First-principles data

1. hydroxylated β-Ga2O3 substrate, (010) face, OH site density 5.8 nm^-2 (terminal) and 5.8 nm^-2 (bridging), reaction O-H* + O-GaCl2* → (O)2GaCl* + HCl (later ligand exchange; following O-H* + GaCl3 → O-GaCl2* + HCl; the grafted Ga is bonded to one O and two OH of the surface), 1.37 nm² supercell: r²SCAN+rVV10 (remark: the saddle may be that of another motion) d(H–Cl) at the TS (bond formed) 1.29 Å, TS bond length of the O–H bond that is cleaved 2.51 Å, R(Ga-Cl) in the transition-state geometry, shorter of the two bonds broken 3.98 Å, TS bond length of the longer of the two Ga–Cl bonds that are cleaved 4.19 Å, lower bound on the TS imaginary frequency 207 cm⁻¹